Calculated properties

B4PAs2Sb (space group Pmm2), Si substituting for P, 1 in 8 by DFT (PBEsol) -> calculated largest energy gap near the Fermi level 0.573 eV, calculated HOMO-LUMO energy gap ΔE_HL 0.000 eV
ordered ZnS0.125Se0.125Te0.75 (space group Pmm2, orthorhombic), neutral tellurium vacancy defect (VTe) (site 2 of 3), calculated in a cell of 32 atoms by hybrid DFT (HSE06) -> calculated largest energy gap near the Fermi level 2.253 eV, calculated HOMO-LUMO energy gap ΔE_HL 2.253 eV
KScS2 (space group R-3m, rhombohedral), nitrogen replacing sulfur (NS), 12.5% N substitution by DFT (PBEsol) -> calculated largest energy gap near the Fermi level 1.735 eV, calculated HOMO-LUMO energy gap ΔE_HL 0.000 eV
ordered Hg0.5Zn0.5Te (space group P2, monoclinic), silver replacing mercury (AgHg) (site 1 of 2), 1/6 substitution by hybrid DFT (HSE06) -> calculated largest energy gap near the Fermi level 1.005 eV, calculated HOMO-LUMO energy gap ΔE_HL 0.000 eV